DFT results

crystal & symmetry & theory & remark & result \\
\hline
BaNiGa & P213 & r2SCAN & - & average atomic basin volume of barium from Bader analysis 28.3 Å3; average atomic basin volume of nickel from Bader analysis 21.3 Å3; average atomic basin volume of gallium from Bader analysis 24.1 Å3 \\
CsNH$_2$SO$_3$ & Pnma & r2SCAN & - & n(Cs 5p) per atom summed over filled states 6.0; cesium 5p band centre (filled states only, valence band top at zero) -5.83 eV; n(N 2p) per atom summed over filled states 4.3; nitrogen 2p band centre (filled states only, valence band top at zero) -4.08 eV; n(H 1s) per atom summed over filled states 0.5; hydrogen 1s band centre (filled states only, valence band top at zero) -6.85 eV \\
CaCdO2 & P4/mmm & r2SCAN & - & energy separation ΔE to the next valence band 0.15 eV \\
BaSr2Ni & Cmcm & r2SCAN+rVV10 & - & volume-normalised absorption cross-section of a small spherical particle in water over 400–700 nm 33 μm²/μm³; volume-normalised absorption cross-section of a small spherical particle in water over 700–1350 nm 6.8 μm²/μm³ \\
CaPuO2Br & P21/m & r2SCAN shifted to the HSE06 gap & - & calculated onset–gap separation (E$_{onset}$ − E$_{gap}$) 0.05 eV; direct absorption edge (α = 10 μm⁻¹) 2.67 eV; direct absorption coefficient at 589 nm 0.00 per μm; ideal solar cell efficiency for a 0.5 μm thick absorber with direct absorption only 10.3 % \\
Sc2VNi9 & P4/mmm & r2SCAN & - & CIELAB lightness 84; CIELAB a* -4; CIELAB yellow-blue coordinate b* 2; chroma (C*$_{ab}$) 4 \\
PdNi$_2$Ti & P4/mmm & r2SCAN & - & wavelength of the reflectance dip 600 nm; minimum reflectance of the dip 64 % \\
Zn$_{17}$La$_2$ & R-3m & r2SCAN & - & shear modulus G 59.7 GPa; Young's modulus 146 GPa; Poisson's coefficient ν 0.22; density ρ 7.46 g/cm3; bulk modulus 87.6 GPa; universal anisotropy index A^U 0.03 \\
PuCl$_4$ & P2/c & r2SCAN+rVV10 shifted to the HSE06 gap & - & n(589 nm) at 9° from the a axis 1.89; b-axis refractive index at 589 nm 2.05; refractive index at 589 nm for light polarized nearly perpendicular to the ab plane 2.13 \\
AcPm$_2$Na$_3$Se$_6$ & C2/m & r2SCAN+rVV10 & 4f levels left out & calculated bandgap energy 2.3 eV \\
Ba2LaMnTe5 & Cmc21 & r2SCAN+rVV10 & - & C44 13.0 GPa; C55 28.1 GPa; C66 15.0 GPa \\
CsZnRuF6 & Imma & HSE06 & - & calculated bandgap energy 2.7 eV \\
Zn$_3$RhSr & P4/nmm & r2SCAN & - & CIELAB lightness 82; CIELAB a* -2; CIELAB yellow-blue coordinate b* 10; chroma (C*$_{ab}$) 10 \\
Al$_4$IrRhSc$_2$ & Amm2 & r2SCAN & - & n(Al 3p) per atom summed over filled states 2.3; occupied Al 3p band centre relative to E$_F$ -3.18 eV \\
Mn2RhPt9 & P4/mmm & r2SCAN & - & mean atomic volume 15 Å^3/atom \\
Au$_2$Cu$_4$Pd$_3$ & C2/m & r2SCAN & - & Cu–Cu nearest-neighbor distance 2.61 angstrom; first-neighbor distance r(Pd–Cu) 2.61 angstrom; first-neighbor distance r(Cu–Au) 2.63 angstrom \\